Computed values

With DFT-HSE06, we obtain for a vacancy of Sn next to a vacancy of Sn in alpha-SnO (P4/nmm) (remark: the host may rearrange around v_Sn–v_Sn(-2); v_Sn–v_Sn(-4) may not be converged) a (2-/4-) transition level above the valence band of 0.31 eV and a (2-/4-) transition level below the conduction band of 0.30 eV.
With DFT-HSE06, we obtain for a Te vacancy in Ag$_{2}$HgGeTe$_{2}$Se$_{2}$ (C2) (remark: further charges may be stable) a (2+/0) transition level above the valence band of 0.24 eV and a (2+/0) transition level below the conduction band of 0.34 eV.
Calculations on P on N's site in NaLiB2N2H10 (P-1) (site 2i at 0.11 0.76 0.14) with DD-RSH-CAM yield a (2+/0) transition level above the valence band of 3.34 eV and a (2+/0) transition level below the conduction band of 4.84 eV.
Calculations on Li at the Zn position in Cu$_{2}$ZnGeSe$_{2}$S$_{2}$ (Pmn2$_{1}$) with DFT-HSE06 yield a (0/-) acceptor level above the valence band of 0.06 eV and a (0/-) acceptor level below the conduction band of 1.40 eV.
Calculations on a P vacancy in Sr$_{2}$ZnP$_{2}$ (Ibam) with r2SCAN+rVV10 with HSE06 band edges (remark: further charges may be stable) yield a (2+/+) double donor level above the valence band of 0.26 eV and a (2+/+) double donor level below the conduction band of 1.14 eV.
With DFT-HSE06, we obtain for an O vacancy next to P at the Si position in hafnon (HfSiO$_{4}$) a (3+/+) transition level above the valence band of 2.35 eV, a (3+/+) transition level below the conduction band of 4.89 eV, a (+/-) transition level above the valence band of 5.75 eV, a (+/-) transition level below the conduction band of 1.49 eV, a (-/3-) transition level above the valence band of 5.89 eV and a (-/3-) transition level below the conduction band of 1.35 eV.
With r2SCAN with HSE06 band edges, we obtain for F at the O position in 6H-Ba$_{4}$Ta$_{2}$O$_{9}$ (P6$_{3}$/m) (Wyckoff position 6h (0.47, 0.05, 0.25)) a (+/0) donor level above the valence band of 4.43 eV and a (+/0) donor level below the conduction band of 1.16 eV.
With DFT-HSE06, we obtain for a Nb vacancy in Cu$_{3}$NbSe$_{2}$S$_{2}$ (Cmm2) (remark: further charges may be stable) a (0/-) acceptor level above the valence band of 0.77 eV, a (0/-) acceptor level below the conduction band of 1.55 eV, a (-/2-) double acceptor level above the valence band of 1.52 eV and a (-/2-) double acceptor level below the conduction band of 0.80 eV.